First-principles data

Q: What does B3LYP give for alpha-lithium iridate?
A: The C33 is 186 GPa, the C44 is 42.6 GPa and the C66 is 98.0 GPa.

Q: What does rev-vdW-DF2 give for C14 TiCr₂ (P6₃/mmc)?
A: The C33 is 299 GPa, the C44 is 54.7 GPa and the C66 is 86.8 GPa.

Q: What does BLYP give for Ta₂AlC MAX phase (P6₃/mmc)?
A: The C33 is 296 GPa, the C44 is 134 GPa and the C66 is 100 GPa.

Q: What does revPBE give for Be (beryllium) (P6₃/mmc)?
A: The C33 is 367 GPa, the C44 is 160 GPa and the C66 is 139 GPa.
When it is measured, the C33 is 341.8 GPa (hexagonal, single crystal, 150 K), the C44 is 162.5 GPa (hcp, single crystal, 298 K) and the C66 is 132.8 GPa (hcp, 300 K).